Simulation summary

compound; space group; system; functional; remark; result
Ir2Ni5Pt7Ag2; No. 121; -; PET-OMat-S (machine-learned potential); -; K0 199 GPa
(010) Zr4Co surface; No. 72; 18.9-Å-thick slab; PET-OMat-S (machine-learned potential); -; surface energy 1.34 J/m2
(100) YPdAuAg surface; No. 119; 6.2-Å-thick slab; HSE06; doubtful: it includes the strain energy of another functional's geometry; surface energy 1.11 J/m2
Nb8CN3; No. 164; neutral missing C atom, supercell size: 48 atoms, reference: pure elements; HSE06; doubtful: it includes the strain energy of another functional's geometry; E_form 3.37 eV
K2NaCuF6 elpasolite; -; -; PBEsol; "not the ground state; doubtful: a reported test of magnetic order or of stability may not show what is said of it"; net magnetic moment μ 0.20 Bohr magnetons per atom
LiNbO3; No. 6; -; r2SCAN; -; "a-axis lattice constant 3.898 Å; b lattice parameter 3.899 Å; cell length c 4.119 Å"
(001) Ca2Ni surface; No. 63; 7.9-Å-thick slab; LDA; -; computed band-gap energy 0.00 eV
CrAl12; Im-3; (001) surface, 3.7 Å film; LDA; doubtful; net magnetic moment μ 0.24 Bohr magnetons per atom
Al10As8BiP; No. 81; -; GFN1-xTB (tight binding); -; "highest phonon frequency at q = 0 for the cell used in the calculation 383.2 cm-1; mixing enthalpy with respect to I-4 Al5As4Bi and I-4 Al5As4P 9.687 meV atom⁻¹"
(001) clinopyroxene NaFeGe2O6 surface; -; 10.5-Å-thick slab; r2SCAN+rVV10; not the ground state; valence band maximum below the vacuum level 6.56 eV
MgAg2SiSSe3; No. 8; -; SCAN+rVV10; -; computed band-gap energy 1.23 eV
Ag3AuAl4S2Te6; No. 1; -; HSE12; -; computed band-gap energy 2.07 eV